reaction ScOBr⁺(g) → ScBr(g) + O⁺(g)
functional: ωB97M-V//ωB97X-D3(BJ)
remark: not checked against measurements; a ground state's spin is unsure
0 K dissociation energy: 11.34 eV

gas-phase dissociation TeH(NEtMe)⁺ → TeH⁺ + NEtMe
functional: ωB97M-V//ωB97X-D3(BJ)
remark: not checked against measurements; the ion is at best metastable
0 K dissociation energy: 3.25 eV